Compound & System & Method & Remark & PE vs. resting slab + distant projectile [eV] \\
\hline
clean ($\bar{1}$11) surface of monoclinic HfO$_2$ & one impact of a neutral 25 eV Ar atom, incident along the normal, on a line that passes 0.83 Å from O 1.0 Å below the top and 1.46 Å from Hf 1.5 Å below the top, slab at 0 K, at the moment of the greatest force on the projectile & RPBE on r2SCAN geometries & not checked against measurements; one trajectory, not a mean & 14.91 \\
bare W(100) & one impact of a neutral 15 eV He atom, incident along the normal, on a line that passes 1.45 Å from W at the top and 1.70 Å from W at the top, slab at 0 K, at the moment of the greatest force on the projectile & RPBE on r2SCAN geometries & not checked against measurements; one trajectory, not a mean & 14.01 \\
bare Pt(111) & one impact of a neutral 6.8 eV Xe atom, incident at 45° from the normal, on a line that passes 1.37 Å from Pt at the top and 0.74 Å from Pt at the top, slab at 0 K, at the moment of the greatest force on the projectile & r2SCAN & not checked against measurements; one trajectory, not a mean & 2.63 \\
monolayer MoS$_2$ & one impact of a neutral 25 eV He atom, incident along the normal, on a line that passes 1.44 Å from S at the top and 1.89 Å from S at the top, slab at 0 K, at the moment of the greatest force on the projectile & r2SCAN+rVV10 on r2SCAN geometries & not checked against measurements; one trajectory, not a mean & 4.96 \\
initially adsorbate-free p(2×2) asymmetric-dimer Si(100) slab with Cl added at an areal density of 10.2 nm⁻² & one impact of a neutral 25 eV Ar atom, incident along the normal, on a line that passes 1.55 Å from Cl 0.7 Å below the top and 1.81 Å from Cl 1.9 Å below the top, slab at 0 K, at the moment of the greatest force on the projectile & r2SCAN+rVV10 on r2SCAN geometries & not checked against measurements; one trajectory, not a mean & 6.92 \\
graphite(0001) & one impact of a neutral 42 eV Ar atom, incident along the normal, on a line that passes 0.08 Å from C at the top and 1.36 Å from C at the top, slab at 0 K, at the moment of the greatest force on the projectile & r2SCAN & not checked against measurements; one trajectory, not a mean & 20.24 \\
bare p(2×2)-reconstructed Si$_{0.5}$Ge$_{0.5}$(100) surface with buckled dimers & one impact of a neutral 25 eV Ar atom, incident along the normal, on a line that passes 0.68 Å from Ge 4.4 Å below the top and 1.25 Å from Si 5.8 Å below the top, slab at 0 K, at the moment of the greatest force on the projectile & r2SCAN+rVV10 on r2SCAN geometries & not checked against measurements; one trajectory, not a mean & 17.31 \\
clean (0001)-oriented ruthenium surface & one impact of a neutral 5 eV F atom, incident perpendicular to a 0 K slab, targeted 0.1 Å from the uppermost Ru atom, undeflected path passing 0.10 Å from a top Ru atom and 1.48 Å from one 2.0 Å below the top, at the instant of peak force on the projectile & r2SCAN+rVV10 on r2SCAN geometries & not checked against measurements; one trajectory, not a mean & 3.64 \\